First-principles data

rSCAN run on CsCNSe (space group Pnma), (010) surface, 15.9 Å film (remark: doubtful: it includes the strain energy of another functional's geometry) finished: specific surface energy = 0.11 J m⁻²